NbFeRuGa in F-43m by DFT-r2SCAN => elastic shear modulus 117 GPa, Young modulus 295 GPa, Poisson's ratio σ 0.26, calculated density 9.62 g/cc, bulk modulus (K) 202 GPa, universal elastic anisotropy (A_U) 0.04
SnSeS in P63mc by r2SCAN+rVV10 => elastic shear modulus 22.0 GPa, Young modulus 54.4 GPa, Poisson's ratio σ 0.23, calculated density 5.17 g/cc, bulk modulus (K) 25.1 GPa, universal elastic anisotropy (A_U) 4.0
intermetallic CaPtGaSn in Amm2 by DFT-r2SCAN => elastic shear modulus 40.1 GPa, Young modulus 102 GPa, Poisson's ratio σ 0.28, calculated density 8.44 g/cc, bulk modulus (K) 71.6 GPa, universal elastic anisotropy (A_U) 0.98
LaNbGe3 in P63/mmc by DFT-r2SCAN => elastic shear modulus 67.8 GPa, Young modulus 168 GPa, Poisson's ratio σ 0.24, calculated density 7.18 g/cc, bulk modulus (K) 108 GPa, universal elastic anisotropy (A_U) 0.01
primitive tetragonal DyRh4B4 by DFT-r2SCAN => elastic shear modulus 103 GPa, Young modulus 270 GPa, Poisson's ratio σ 0.32, calculated density 9.84 g/cc, bulk modulus (K) 245 GPa, universal elastic anisotropy (A_U) 0.43
IrNb3S8 in C2/c by r2SCAN+rVV10 => elastic shear modulus 29.6 GPa, Young modulus 73.1 GPa, Poisson's ratio σ 0.23, calculated density 5.22 g/cc, bulk modulus (K) 36.0 GPa, universal elastic anisotropy (A_U) 4.0
NiSbSe in Pmn2_1 by DFT-r2SCAN => elastic shear modulus 44.4 GPa, Young modulus 115 GPa, Poisson's ratio σ 0.29, calculated density 7.34 g/cc, bulk modulus (K) 91.5 GPa, universal elastic anisotropy (A_U) 0.12
Ca2CeThAs4 (calcium cerium thorium arsenide) in P2/m by r2SCAN+rVV10 => elastic shear modulus 41.1 GPa, Young modulus 102 GPa, Poisson's ratio σ 0.24, calculated density 5.83 g/cc, bulk modulus (K) 66.2 GPa, universal elastic anisotropy (A_U) 0.58
intermetallic Fe13Pt3 in Amm2 by DFT-r2SCAN => elastic shear modulus 64.2 GPa, Young modulus 173 GPa, Poisson's ratio σ 0.35, calculated density 10.8 g/cc, bulk modulus (K) 192 GPa, universal elastic anisotropy (A_U) 2.3
BaSrAgGe3 (barium strontium silver germanide) in Fmmm by DFT-r2SCAN => elastic shear modulus 35.8 GPa, Young modulus 87.4 GPa, Poisson's ratio σ 0.22, calculated density 5.69 g/cc, bulk modulus (K) 50.3 GPa, universal elastic anisotropy (A_U) 0.40
PrCo2As2 in I4/mmm by DFT-r2SCAN => elastic shear modulus 64.3 GPa, Young modulus 161 GPa, Poisson's ratio σ 0.25, calculated density 8.08 g/cc, bulk modulus (K) 104 GPa, universal elastic anisotropy (A_U) 1.0
CsVCl3 (cesium vanadium chloride) in P6_3/mmc by r2SCAN+U+rVV10 => elastic shear modulus 11.3 GPa, Young modulus 28.8 GPa, Poisson's ratio σ 0.28, calculated density 3.59 g/cc, bulk modulus (K) 21.4 GPa, universal elastic anisotropy (A_U) 0.88